Q: What does r²SCAN give for K$_{2}$Ag$_{2}$NpS$_{4}$ in C2/m?
A: The magnitude of m$_{s}$(Np) with SOC is 2.82 μ_B.

Task: estimate the r²SCAN result for Ca2Cu2Sn in C2/c.
Answer: average Bader charge of Ca 1.34 e, average Bader charge of Cu -0.75 e and average Bader charge of Sn -1.18 e

Q: What does r²SCAN give for CoSbTe in Pmn2$_{1}$?
A: The CIELAB lightness L* is 77, the redness (a*) is 0.00, the CIELAB b* (+ yellow, − blue) is -1 and the chroma in the CIE L*a*b* colour space is 1.

Task: estimate the r²SCAN result for CeAgAsO in P4/nmm.
Answer: As 4s electron count per atom (filled states) 1.6, E$_{F}$-referenced center of mass of the occupied As 4s partial DOS -10.98 eV, As 4p electron count per atom (filled states) 3.9, E$_{F}$-referenced center of mass of the occupied As 4p partial DOS -2.62 eV, O 2p electron count per atom (filled states) 4.6 and E$_{F}$-referenced center of mass of the occupied O 2p partial DOS -4.79 eV